Compound	Space group	System	Theory	Maximum PF/τ at room temperature [×10¹⁰ W/(m K² s)]	Maximum PF/τ at 600 K [×10¹⁰ W/(m K² s)]	Maximum PF/τ at 900 K [×10¹⁰ W/(m K² s)]
Sr7Hf(BO3)6	R-3	electrons	HSE06 with spin–orbit coupling	3.1	7.4	11
O9S2Zn3	P2_1/m	conduction-band electrons	HSE06 with spin–orbit coupling	2.8	7.8	14